Calculated properties

Q: What does HISS give for the nitrogen-on-oxygen substitutional defect in InGaZnO4 (amorphous, low density, 4.75 g/cm³) (O site with d(O–Ga) = 1.81 Å and d(O–In) = 2.05, 2.21 Å in the defect-free cell) (remark: a learned potential made the glass; not checked against measurements, and a related check on crystals missed; a single hole may be bound too weakly; one site in one model; may include the glass's own relaxation)?
A: The transition level below conduction band (+1/0) is 2.12 eV, the transition level below conduction band (0/-1) is 0.98 eV, the transition level above valence band (+1/0) is 1.52 eV and the transition level above valence band (0/-1) is 2.66 eV.